{"formula": "Mg3WRh4", "sg": "I4/mmm", "case": "(100) surface, 4.3 Å film", "xc": "PBEsol", "remark": "doubtful", "density of states within about 0.2 eV of the Fermi level [states/eV per atom]": 0.495}
{"formula": "Sr₂Ag(101) slab", "sg": "I4/mcm", "case": "7.9 Å thick film", "xc": "r2SCAN+SOC", "remark": "doubtful: it includes the strain energy of another functional's geometry", "surface energy [J/m2]": 0.45}
{"formula": "FeCoAl2", "sg": "P4/mmm", "case": "Pt substituting for Co, 1 in 8", "xc": "r2SCAN", "remark": "doubtful", "density of states within about 0.4 eV of the Fermi level [states/eV per atom]": 0.506, "spin polarisation near the Fermi level [%]": -51.81, "net spin moment of the cell [μB]": 3.622, "largest spin moment on one atom [μB]": 1.073}
{"formula": "Sr2MgNiIn6", "sg": "P-3m1", "xc": "r2SCAN", "lattice constant a [Å]": 6.948, "lattice constant c [Å]": 6.305, "density [g/cm³]": 5.968, "mean distance to the nearest neighbour [Å]": 2.785, "shortest distance between two atoms [Å]": 2.551}
{"formula": "Ti₂Rh", "sg": "I4/mmm", "case": "ruthenium substituting for rhodium, 1 out of 9", "xc": "r2SCAN", "density of states within about 0.4 eV of the Fermi level [states/eV per atom]": 0.594}
{"formula": "Zr₃MoSi₂", "sg": "Pmc2₁", "case": "neutral missing silicon atom (9-fold site), 24-atom cell, chemical potentials of the pure elements", "xc": "HSE06", "remark": "doubtful: it includes the strain energy of another functional's geometry", "formation energy [eV]": 3.57}
{"formula": "Li2PbGeSe4", "sg": "I-42m", "case": "(100) surface, 6.8 Å film", "xc": "optB86b-vdW", "electron affinity [eV]": 4.41}
{"formula": "α-K₃NiO₂", "xc": "PBEsol", "largest spin moment on one atom [μB]": 0.746}